Ta2FeAl3 (P63/mmc, no. 194) / r²SCAN / cell volume per atom 14.8 Å^3/atom
Zn2TeS (I-42d) / r²SCAN / cell volume per atom 23.7 Å^3/atom
KAu2Zn2 (I4/mmm, no. 139) / r2SCAN+rVV10 / cell volume per atom 21.4 Å^3/atom
CaPdIn (Pnma, no. 62) / r²SCAN / cell volume per atom 22.6 Å^3/atom